First-principles data

- C (space group Fd-3m, No. 227), Hf hopping between interstitial positions, path: the lowest for long-range travel, charge 0: GGA-PBEsol (remark: a rival form or path lies close; the same calculation in r2SCAN missed its lab check) lowest principal value of the elastic dipole difference, saddle point minus orientation-averaged ground state (positive = expansive) -41.5 eV, ΔP_2 (ΔP_1 ≤ ΔP_2 ≤ ΔP_3), principal values of the saddle-point elastic dipole minus the orientation-averaged ground-state dipole, positive = expansive 5.2 eV, highest principal value of the activation elastic dipole tensor (saddle point minus orientation-averaged ground state, positive for expansion) 48.1 eV
- monoclinic HfO2 (space group P2_1/c, No. 14), N hopping between interstitial positions, path: the lowest for long-range travel within one plane, charge +3: GGA-PBEsol (remark: not checked against measurements) lowest principal value of the elastic dipole difference, saddle point minus orientation-averaged ground state (positive = expansive) 2.2 eV, ΔP_2 (ΔP_1 ≤ ΔP_2 ≤ ΔP_3), principal values of the saddle-point elastic dipole minus the orientation-averaged ground-state dipole, positive = expansive 6.3 eV, highest principal value of the activation elastic dipole tensor (saddle point minus orientation-averaged ground state, positive for expansion) 14.5 eV
- BN (space group F-43m), Ru migration by the interstitial mechanism, path: the lowest for long-range travel, charge +1: r²SCAN (remark: a rival form or path lies close; not checked against measurements) lowest principal value of the elastic dipole difference, saddle point minus orientation-averaged ground state (positive = expansive) -27.4 eV, ΔP_2 (ΔP_1 ≤ ΔP_2 ≤ ΔP_3), principal values of the saddle-point elastic dipole minus the orientation-averaged ground-state dipole, positive = expansive 2.1 eV, highest principal value of the activation elastic dipole tensor (saddle point minus orientation-averaged ground state, positive for expansion) 13.7 eV
- Si, W hopping between interstitial positions, path: the lowest for long-range travel, charge 0: GGA-PBEsol (remark: a change of spin could lower the barrier; the same calculation in r2SCAN missed its lab check) lowest principal value of the elastic dipole difference, saddle point minus orientation-averaged ground state (positive = expansive) 6.1 eV, ΔP_2 (ΔP_1 ≤ ΔP_2 ≤ ΔP_3), principal values of the saddle-point elastic dipole minus the orientation-averaged ground-state dipole, positive = expansive 10.3 eV, highest principal value of the activation elastic dipole tensor (saddle point minus orientation-averaged ground state, positive for expansion) 11.6 eV